{"compound": "RuPt", "space_group": "R-3m", "method": "HSE06 hybrid DFT", "calculated band gap [eV]": 0.0}
{"compound": "Pt5Ni3Si8", "space_group": "Pm", "system": "neutral V_Pt center (site 1 of 5), 32-atom cell", "method": "r2SCAN+SOC", "density of states within about 0.4 eV of the Fermi level [states/eV per atom]": 0.246}
{"compound": "CoPt2Ni", "space_group": "Pmm2", "method": "r2SCAN+rVV10", "calculated band gap [eV]": 0.0}
{"compound": "Hf4AuGaN2", "space_group": "P-6m2", "system": "(11-20) face, 8.0 Å film", "method": "MACE-MPA-0 (machine-learned potential)", "surface energy [J/m²]": 1.6}
{"compound": "Ta5Sn", "system": "(010) film, about 14 Å thick ({110} on the underlying cubic axes), with W for the outermost Ta", "method": "DFT (PBEsol)", "density of states within about 0.2 eV of the Fermi level [states/eV per atom]": 0.800}
{"compound": "Ga4As3Bi", "space_group": "P-43m", "system": "Sn substituting for Bi, 1 in 4", "method": "rVV10", "remark": "doubtful: it includes the strain energy of another functional's geometry", "substitution energy [eV]": 0.1}
{"compound": "ScZrCu4Ga2", "space_group": "P-6m2", "system": "neutral Sc_Ga center, 32-atom cell", "method": "r2SCAN meta-GGA", "density of states within about 0.4 eV of the Fermi level [states/eV per atom]": 0.440}
{"compound": "Ca2MgPt7P3", "space_group": "I-4m2", "system": "neutral V_Ca center, 26-atom cell, from the pure elements", "method": "PET-OMAD-S (machine-learned potential)", "formation energy [eV]": 3.7}
{"compound": "Zr4AlAs", "space_group": "P4/mcc", "system": "neutral N interstitial, 24-atom cell", "method": "DFT-LDA", "density of states within about 0.4 eV of the Fermi level [states/eV per atom]": 0.697}
{"compound": "ordered Mg0.5Hg0.5Te", "space_group": "I-42d", "system": "(1 1 0) face, 13.7 Å film", "method": "HISS", "calculated band gap [eV]": 2.3}
{"compound": "Sn5Ge7", "space_group": "P-4m2", "system": "B substituting for Ge (site 4 of 4), 1 in 14", "method": "DFT (PBEsol)", "substitution energy [eV]": 1.0}
{"compound": "wurtzite indium monophosphide", "space_group": "P6_3mc", "system": "As_P center, 1 in 18", "method": "DFT (PBEsol)", "substitution energy [eV]": 0.1}
{"compound": "Ba9In4N", "space_group": "P-1", "system": "neutral Ba-on-In antisite, 28-atom cell", "method": "r2SCAN meta-GGA", "mean outward shift of the defect site's first shell of neighbours [Å]": 0.285, "largest shift of a host atom [Å]": 1.479}
{"compound": "YGaI4", "space_group": "C2/m", "method": "r2SCAN+rVV10", "shear modulus (Hill average) [GPa]": 7.85, "Young's modulus (Hill average) [GPa]": 19.64, "Poisson's ratio (Hill average)": 0.252}
{"compound": "Sc2PBi", "space_group": "R-3m", "method": "r2SCAN meta-GGA", "density of states within about 0.2 eV of the Fermi level [states/eV per atom]": 0.291, "mean Fermi velocity [10⁵ m/s]": 5.299}
{"compound": "V2W3N5", "space_group": "Cm", "system": "Sb substituting for W (site 2 of 3), 1 in 9", "method": "PBEsol+DMFT", "largest lasting moment of a d shell in the paramagnet [μB]": 0.135, "largest instantaneous moment of a d shell [μB]": 1.714}